CsGeI2Br (Pmmm) was studied in GGA-PBE, where its volume equals 40.7 Å³ per atom.